Calculated properties

| compound | observed | functional | calculated band gap Eg [eV] |
|---|---|---|---|
| corundum (aluminum(III) oxide) | band gap 8.7 eV (α, single crystal) | HSE06+D3(BJ) | 8.0 |